{"formula": "Sc4Ir7Ge6", "sg": "Im-3m", "case": "Ti substituting for Sc, 1 in 8", "xc": "r2SCAN meta-GGA", "cell length a [Å]": 8.130, "avg. dopant–NN distance (12 neighbors) [Å]": 2.868, "ΔV/V (per-atom volumes) [%]": -0.593}
{"formula": "Al5In2GaSb4As4", "sg": "P1", "xc": "HSE06 hybrid DFT", "ρ_calc [g/cc]": 4.526, "mean nearest-neighbor separation [Å]": 2.540, "cell length a [Å]": 8.533, "b-axis length [Å]": 8.534, "lattice parameter c [Å]": 8.633, "average distance d_avg from Ga to the 4 nearest atoms [Å]": 2.603}